First-principles data

AlLiNbO₆Sc (Pm)
functional: DFT-PBEsol
⟨dNN⟩ (Sc site, 3-fold coordination): 2.065 Å